Simulation summary

* Na2MnP5O15 in P21/m: r²SCAN+U bulk modulus B<sub>0</sub> 37 GPa
* Mn<sub>2</sub>Fe<sub>2</sub>Ir<sub>2</sub>AlB<sub>2</sub> in No. 65: DFT-r2SCAN bulk modulus B<sub>0</sub> 235 GPa
* Y<sub>6</sub>CrTe<sub>2</sub> in No. 189: DFT-r2SCAN bulk modulus B<sub>0</sub> 54 GPa
* LiYZn2S4 in P-3m1: r²SCAN+rVV10 bulk modulus B<sub>0</sub> 61 GPa
* Ti<sub>4</sub>Co<sub>6</sub>Rh<sub>2</sub>In<sub>3</sub>Ge in No. 166: DFT-r2SCAN bulk modulus B<sub>0</sub> 166 GPa
* Na<sub>2</sub>FeAlMo<sub>2</sub>O<sub>10</sub> in No. 1: r²SCAN+U bulk modulus B<sub>0</sub> 74 GPa
* calcium titanium rhenium oxide Ca2TiReO6 in P2_1/c, monoclinic: DFT-r2SCAN bulk modulus B<sub>0</sub> 195 GPa
* Sc<sub>3</sub>Zr<sub>3</sub>Si<sub>2</sub>P<sub>4</sub>S<sub>24</sub>Cl in No. 1: DFT-r2SCAN bulk modulus B<sub>0</sub> 12 GPa
* MnGa3 in P42/mnm: DFT-r2SCAN bulk modulus B<sub>0</sub> 81 GPa
* C2N2Se2 in P212121: r²SCAN+rVV10 bulk modulus B<sub>0</sub> 11 GPa
* Mn2Fe2O5 in P3m1: r²SCAN+U+rVV10 bulk modulus B<sub>0</sub> 109 GPa
* beryllium arsenide in No. 122: r²SCAN+rVV10 bulk modulus B<sub>0</sub> 83 GPa
* TiIr<sub>3</sub>O<sub>8</sub> in No. 3: DFT-PBEsol bulk modulus B<sub>0</sub> 256 GPa
* sodium orthoplumbate in No. 63: DFT-r2SCAN bulk modulus B<sub>0</sub> 56 GPa
* double perovskite Ca<sub>2</sub>ScOsO<sub>6</sub>: DFT-r2SCAN bulk modulus B<sub>0</sub> 172 GPa
* Nd-Co-Ga compound NdCo3Ga2 in Cmmm, orthorhombic: DFT-r2SCAN bulk modulus B<sub>0</sub> 110 GPa
* Fe<sub>3</sub>Ga in No. 223: DFT-r2SCAN bulk modulus B<sub>0</sub> 142 GPa
* CsW<sub>4</sub>O<sub>12</sub> in No. 229: DFT-r2SCAN bulk modulus B<sub>0</sub> 240 GPa
* Th<sub>2</sub>IrH<sub>3</sub>O<sub>2</sub> in No. 107: r²SCAN+rVV10 bulk modulus B<sub>0</sub> 155 GPa
* NaFeSe2 in C2/c: r²SCAN+rVV10 bulk modulus B<sub>0</sub> 33 GPa
* Bi<sub>3</sub>V<sub>16</sub>O<sub>32</sub> in No. 1: r²SCAN+U bulk modulus B<sub>0</sub> 151 GPa
* Cs<sub>3</sub>Mn<sub>3</sub>InAsF<sub>9</sub> in No. 113: DFT-r2SCAN bulk modulus B<sub>0</sub> 65 GPa
* Fe<sub>7</sub>Al<sub>8</sub> in No. 12: DFT-r2SCAN bulk modulus B<sub>0</sub> 138 GPa
* Sr2HgIn in Fm-3m: r²SCAN+rVV10 bulk modulus B<sub>0</sub> 33 GPa